[an optimally tuned hybrid (PBE-based, with a spin-orbit correction)] SbSiTe3 (R-3): computed E_g,dir − E_g,fund (OT hybrid functional) = 0.00 eV
[an optimally tuned hybrid (PBE-based, with a spin-orbit correction)] Zr3GeO8 (I-42m): computed E_g,dir − E_g,fund (OT hybrid functional) = 0.18 eV
[an optimally tuned hybrid (PBE-based, with a spin-orbit correction)] Pb2ZrTiO6 (I4mm): computed E_g,dir − E_g,fund (OT hybrid functional) = 0.44 eV
[an optimally tuned hybrid (PBE-based, with a spin-orbit correction)] CsY2CuSe4 (Cmcm): computed E_g,dir − E_g,fund (OT hybrid functional) = 0.19 eV
[an optimally tuned hybrid (PBE-based, with a spin-orbit correction)] Ag2CdSiS4 (Pc): computed E_g,dir − E_g,fund (OT hybrid functional) = 0.06 eV
[an optimally tuned hybrid (PBE-based, with a spin-orbit correction)] bixbyite In2O3 (Ia-3): computed E_g,dir − E_g,fund (OT hybrid functional) = 0.00 eV